AuSc<sub>2</sub>GeTe<sub>5</sub> (P2/m); r2SCAN+rVV10; magnetic moment: 0.00 μB per atom
Hg<sub>3</sub>In<sub>2</sub>Te<sub>5</sub>Br<sub>2</sub> (Amm2); r2SCAN+rVV10; magnetic moment: 0.00 μB per atom
LiCrO<sub>2</sub> (Fd-3m); r2SCAN+U; magnetic moment: 0.00 μB per atom
Ga4AlGeSb4 (I-4); DFT-r2SCAN; magnetic moment: 0.00 μB per atom